tetragonal SrYGa (P4/nmm), neutral Hᵢ defect, supercell of 24 atoms / TASK (remark: doubtful: the cells may differ in a second way, such as a distortion that only some of them made, so their differences needn't come from the stated change) / mean density of states in a window of roughly ±0.4 eV centred on E_F: 0.245 states/eV per atom